Computed values

ClF3 adsorbed on bare NiAl(110) (coverage 1.08 per nm², reacted: split into Cl (on Al and Ni) and 3 × F (on Al), 3 Cl-F bonds opened) was studied in vdW-DF2, where its shortest bond from adsorbate F to surface Al equals 1.68 Å. Within r2SCAN+rVV10, ClF3 on am-Al2O3 with a surface OH concentration of 7.2×10¹⁴ cm⁻² (non-dissociative adsorption, θ = 0.90 nm⁻²) (remark: one small patch, and a learned potential made the glass; the surface is metastable, as it has a lower form; at best metastable, as a reacted form is lower in r2SCAN+rVV10) is found to have a shortest bond from adsorbate F to surface Al of 2.12 Å and a largest change in Cl-F bond length on adsorption of 0.195 Å.